First-principles data

1. monoclinic ZrO$_2$($\bar{1}$11), hydroxylated (4.5 bridging OH per nm²), reaction O-H* + Zr(NMe2)4 → O-Zr(NMe2)3* + HNMe2 (Zr(NMe2)4 = tetrakis(dimethylamido)zirconium) at a full inhibitor layer of bis(dimethylamino)dimethylsilane (bound by SiMe2(NMe2)2 + H* → SiC4H12N* + C2H7N; 2.3 per nm²), 1.33 nm² supercell, gas pressure 10 Pa: transition-state theory on r²SCAN+rVV10 (remark: not checked against measurements; from a constrained structure, not a true saddle; the final products' energy is unknown; the reference layer relaxed to a lower form; with estimated vibrations) log10 of the net turnover frequency in s⁻¹ at 150 °C, neglecting competing reactions -61.7, log10 of the net turnover frequency in s⁻¹ at 250 °C, neglecting competing reactions -51.5, log10 of the net turnover frequency in s⁻¹ at 350 °C, neglecting competing reactions -44.5
2. a-SiO$_2$ slab with 4.1 surface OH per nm², reaction O-H* + TiCl4 → O-TiCl3* + HCl at a full inhibitor layer of acetic acid (bound by AcOH + OH* → C2H3O2* + H2O; 3.4 per nm²), 1.45 nm² supercell, gas pressure 10 Pa: transition-state theory on ωB97M-V//r²SCAN+rVV10 (remark: not checked against measurements; one patch of a glass that a learned potential made; the slab has a lower form; with estimated vibrations) log10 of the net turnover frequency in s⁻¹ at 150 °C, neglecting competing reactions -6.8, log10 of the net turnover frequency in s⁻¹ at 250 °C, neglecting competing reactions -5.7, log10 of the net turnover frequency in s⁻¹ at 350 °C, neglecting competing reactions -4.8
3. amorphous Si$_3$N$_4$ with surface densities of 4.3 NH$_2$ and 4.3 NH per nm², reaction Ru(tmm)(CO)3 → Ru(tmm)(CO)2* + CO (Ru(tmm)(CO)3 = tricarbonyl(trimethylenemethane)ruthenium) at a full inhibitor layer of CF3COOH (bound by CF3COOH + NH2* → C2O2F3* + NH3; 3.4 per nm²), 1.16 nm² supercell, gas pressure 10 Pa: transition-state theory on r²SCAN+rVV10 (remark: not checked against measurements; its edge-sharing tetrahedra may be unusually reactive; one patch of a glass that a learned potential made; the slab has a lower form; with estimated vibrations) log10 of the net turnover frequency in s⁻¹ at 150 °C, neglecting competing reactions -20.2, log10 of the net turnover frequency in s⁻¹ at 250 °C, neglecting competing reactions -16.3, log10 of the net turnover frequency in s⁻¹ at 350 °C, neglecting competing reactions -13.7
4. a-Al$_2$O$_3$ slab with 7.2 surface OH per nm², reaction [C2H5O]* + Mo(cht)(CO)3 → [C2H5O]Mo(cht)(CO)2* + CO (Mo(cht)(CO)3 = tricarbonyl(cycloheptatriene)molybdenum) at a full inhibitor layer of ethanol (bound by EtOH + OH* → C2H5O* + H2O; 5.4 per nm²), less one molecule per cell,, 1.11 nm² supercell, gas pressure 10 Pa: transition-state theory on r²SCAN+rVV10 (remark: not checked against measurements; a spectator ligand has slipped on or left its metal; from a constrained structure, not a true saddle; one patch of a glass that a learned potential made; the slab has a lower form; with estimated vibrations) log10 of the net turnover frequency in s⁻¹ at 150 °C, neglecting competing reactions -8.3, log10 of the net turnover frequency in s⁻¹ at 250 °C, neglecting competing reactions -7.1, log10 of the net turnover frequency in s⁻¹ at 350 °C, neglecting competing reactions -6.3